Zn/Ag(111) (single adatom, B step, triangular microfacet) was studied in r2SCAN+rVV10, where its distance to the nearest Ag atom (at the step's foot) equals 2.58 Å, its Bader charge (at the step's foot) equals 0.21 e and its magnitude of its Hirshfeld spin moment (at the step's foot) equals 0.00 μB.